DFT results

Sr on Hf's site next to W on Hf's site in monoclinic HfO2 in P21/c (charge -2, spin 1, about C1 symmetry, nucleus: Hf with 7 O at 1.95 to 2.35 Å, 3.43 Å from the atom with the most spin) was studied in HSE06 hybrid DFT, where its Voronoi spin population of the atom equals 0.016 electrons and its d-projected spin magnetization within the atom's PAW sphere equals 0.015 electrons.
Within DD-PBE0 on HSE06 geometries, interstitial Ru in 4H-SiC in P63mc (4H polytype, charge +1, spin 1/2, about Cs symmetry, nucleus: Si with 4 C at 1.88 Å, 3.76 Å from the atom with the most spin) is found to have a Voronoi spin population of the atom of 0.023 electrons.